Simulation summary

formula  system  method  remark  number of broken back bonds in the cell
amorphous Al₂O₃ with OH (rearranged, 1.8 HF adsorbed per nm²)  1.11 nm² cell  r2SCAN+rVV10  a rebuilt layer, which a real surface needn't reach; one patch of a glass that a learned potential made  2
hydroxylated m-ZrO₂(001) (7.5 bridging OH/nm²) after adsorption of 1.9 HF/nm²  1.07 nm² cell  r2SCAN+rVV10  -  0
ZrN(100), starting from the clean surface, with 2.4 N per nm² each exchanged for 3 Cl  0.84 nm² cell  r2SCAN+rVV10  -  0
F adsorbed on clean AlN(101̄0), coverage 8.6 nm⁻²  0.93 nm² cell  r2SCAN+rVV10  a rebuilt layer, which a real surface needn't reach  7
initially clean rutile GeO₂(110) with 3.7 adsorbed HF molecules per nm²  1.07 nm² cell  r2SCAN+rVV10  sensitive to the slab's thickness  0
initially bare Al(100), after adsorbing 9.4 N per nm²  1.27 nm² cell  r2SCAN+rVV10  a rebuilt layer, which a real surface needn't reach  48
SnO₂(110) (rutile, initially clean) following 1:2 O-to-Br exchange of 1.6 O/nm²  1.29 nm² cell  r2SCAN+rVV10  sensitive to the slab's thickness  0
initially bare Au(100), after adsorbing 11.9 S per nm²  1.34 nm² cell  r2SCAN+rVV10  a rebuilt layer, which a real surface needn't reach  91
Cl adsorbed on clean InP(110), coverage 5.4 nm⁻²  1.47 nm² cell  r2SCAN+rVV10  a rebuilt layer, which a real surface needn't reach  8
I adsorbed on clean TiN(100), coverage 8.4 nm⁻²  0.71 nm² cell  r2SCAN+rVV10  -  0